Simulation summary

We ran r2SCAN on tantalum nitride (TaN) (Fm-3m) ([100] tensile deformation with full transverse and shear relaxation) (remark: in r2SCAN the structure is unstable, or nearly so, even before it's strained) and found that its tensile Cauchy stress σ at a strain of 1% is 6.70 GPa, its tensile Cauchy stress σ at a strain of 2.5% is 14.9 GPa, its tensile Cauchy stress σ at a strain of 5% is 23.2 GPa, its tensile Cauchy stress σ at a strain of 7.5% is 26.0 GPa, its tensile Cauchy stress σ at a strain of 10% is 27.6 GPa and its tensile Cauchy stress σ at a strain of 11.6% is 28.1 GPa.